reaction Ni(PF3)4* → Ni(PF3)3* + PF3* on Al/Ni-terminated NiAl(110) precovered with 4.9 Al(CH3) per nm², 1.64 nm² cell by r2SCAN+rVV10//rev-vdW-DF2 (remark: the same calculation in rev-vdW-DF2 missed its lab check on clean surfaces' barriers; only an estimate, as no saddle converged) -> activation barrier relative to the adsorbed reactant 0.67 eV, E$_{TS}$ − E(separately adsorbed products) 1.95 eV
amorphous Al$_2$O$_3$/amorphous InGaZn$_4$O$_7$ heterostructure, added N atom (bonded to 1 Zn at 1.93 Å, 1 Ga at 1.94 Å and 2 Al at 1.95 to 2.03 Å; 1.2 Å into the amorphous Al2O3 from the interface) at an O vacancy with 2 N in place of 2 O beside it (charge 0; 1.3 Å into the amorphous Al2O3 from the interface) in a stack by PBEsol ΔSCF on HSE06 geometries (remark: atoms' shifts narrowly missed their lab check; one small model of the interface; includes a wider rearrangement of the stack; atoms move off their sites) -> N 1s BE vs. amorphous InGaZn$_4$O$_7$ VBM (calibrated to one measured line) 395.26 eV
InGaZnO$_4$ (indium gallium zinc oxide) (#10), W-Li pair ($\mathrm{W_{In}}$–$\mathrm{Li_{Zn}}$), Ga and Zn ordered in rows, charge +2, on the In site with 6 O at 2.15 to 2.21 Å, atom: W with 6 O at 1.84 to 2.06 Å, part of the defect by r2SCAN -> QTAIM atomic charge of W in the ground state 3.06 e
the gas-phase reaction PCl3 + HF → PFCl2 + HCl by CCSD(T)//PBE0-D3(BJ) -> enthalpy of reaction at 298 K -31.8 kJ mol⁻¹
interstitial H at the coincidence interface of C54 TiSi2(001) with Si-terminated 3C-SiC(111), most stable site, one solute atom per 0.59 nm², matched at 3:7 surface cells, rotated by 10.7°, SiC strained by 1.6% and 1%, with a the shortest axis and c the longest by r2SCAN (remark: an idealized interface, with no sites tried inside the SiC) -> distance between the hydrogen solute and its closest titanium neighbor 1.81 Å, distance between the hydrogen solute and its closest silicon neighbor 2.22 Å, Bader charge of the H solute -0.56 e, atomic volume of the H solute (Voronoi) 8.5 Å³
gas-phase reaction RuCpEt(CO)2 + H2O → RuEt(OH)(CO)2 + CpH by ωB97M-V//PBE0-D3(BJ) (remark: not checked against measurements) -> enthalpy of reaction at 298 K 194.5 kJ mol⁻¹, Δ$_r$G (298 K, 1 bar) 184 kJ mol⁻¹, Δ$_r$G (500 K, 1 bar) 176 kJ mol⁻¹, Δ$_r$G (700 K, 1 bar) 169 kJ mol⁻¹
Ni (Fm-3m), Cl migration by the interstitial mechanism, ferromagnetic by PBEsol on rescaled RPBE geometries (remark: not checked against measurements) -> migration energy for three-dimensional diffusion excluding zero-point energy 0.66 eV, migration energy E$_m$ for three-dimensional diffusion including RPBE ZPE 0.64 eV
gaseous Ir(NH2), name: amidoiridium by r2SCAN-D4//ωB97X-D3(BJ) (remark: not checked against measurements; not a one-electron transition, so may not be a spectrum's first strong band) -> ionisation energy (vertical) 8.05 eV
gas-phase reaction Ga(dmamp) → Ga + dmamp, dmamp: 1-dimethylamino-2-methyl-2-propoxo by PBE0-D3(BJ) (remark: not checked against measurements) -> BDE at 298 K 404.3 kJ mol⁻¹, ΔS(298 K, 1 bar) for the reaction 140 J/(mol K)
a-HfO$_2$ with a surface OH coverage of 6.7 per nm², reaction InMe3 → InMe2* + Me* (InMe3 = trimethylindium), 1.19 nm² cell, gas at 10 Pa by transition-state theory on optB88-vdW//r2SCAN+rVV10 (remark: r2SCAN+rVV10 missed its lab check on sticking probabilities; one patch of a glass that a learned potential made; the product can fall back, so it assumes a further step that takes 1 s; the saddle may be that of another motion; with estimated vibrations) -> log10 of the net rate per site in s⁻¹ at 150 °C, ignoring competing reactions -4.2, log10 of the net rate per site in s⁻¹ at 250 °C, ignoring competing reactions -6.2, log10 of the net rate per site in s⁻¹ at 350 °C, ignoring competing reactions -7.6, log10 of the net rate per site in s⁻¹ at 450 °C, ignoring competing reactions -8.6
aqueous conversion of [In(C2HO4)(H2O)6]²⁺ (capped trigonal prismatic, singlet, ligand bound by 1 carboxyl O, protonated at carboxyl O) to [In(C2HO4)(H2O)5]²⁺ (octahedral, singlet, ligand bound by 1 carboxyl O, protonated at carboxyl O), balanced by liquid water; ligand, in any protonation state: oxalate by ωB97M-V/SMD//B3LYP-D4 with 12 explicit outer waters and a learned potential's vibrations (remark: not checked against measurements; unsure by about 10 kJ/mol) -> standard free energy change ΔG° at 25 °C 2.0 kJ mol⁻¹
ionizing collision of an electron with a free RhBr molecule yielding Rh + Br⁺ + 2e by r2SCAN-D4//ωB97X-D3(BJ) (remark: not checked against measurements; includes a large, rough spin-orbit shift; a ground state's spin is unsure; an atom's spin-orbit lowering may be too small) -> 0 K thermochemical threshold energy 14.96 eV